Calculations on Fe₃B₂ [#127] with r²SCAN yield a shear modulus of 158.7 GPa and a Young's modulus of 388 GPa.